Ba4Au2CuAgAs4 (Imm2) | DFT-PBEsol | E_form -0.86 eV atom⁻¹
ordered HfSn₀.₅Si₀.₅O₄ (I-4m2, #119) | HSEsol (remark: doubtful: it includes the strain energy of another functional's geometry) | mixing enthalpy with respect to I41/amd HfSiO₄ and I41/amd HfSnO₄ 33.37 meV atom⁻¹
Cs2AgCl7 (I4/mmm), +2.4% uniaxial strain along [001] | DFT (r2SCAN) (remark: doubtful) | mean high-frequency relative permittivity 4.549 | isotropically averaged refractive index n(λ → ∞) 2.133
NaAgC2 (P4/mmm) | PBE0 | calculated bandgap 2.81 eV
ZrIrCoAl intermetallic (F-43m, #216), +2.4% biaxial strain in the (001) plane | hybrid DFT (HSE06) | calculated bandgap 0.00 eV
MgYZn2Ga (I-4m2) | SCAN (remark: doubtful: it includes the strain energy of another functional's geometry) | E_form -0.46 eV atom⁻¹
LiHBrI (Pm) | DFT-PBEsol | calculated bandgap 3.13 eV
La₂CCl₂ (P-3m1, #164) | SevenNet-l3i5+D3(BJ) (machine-learned potential) | E_form -1.51 eV atom⁻¹